Simulation summary

Q: What does DFT (r2SCAN) give for Ta at the Σ9 (221)[11̄0] symmetric tilt boundary in face-centred cubic Cu (on Cu sites, solute coverage 1.3 atoms/nm²)?
A: The d_min(Ta-Cu) is 2.46 Å, the Bader charge of the Ta solute is 1.25 e and the change in grain boundary normal expansion with respect to the clean boundary is 0.04 Å.